Calculated properties

According to r2SCAN meta-GGA, orthorhombic IrNiTa (Cmcm, orthorhombic) has a resistivity–mean free path product along the worst axis of 26.6 ×10⁻¹⁶ Ω m².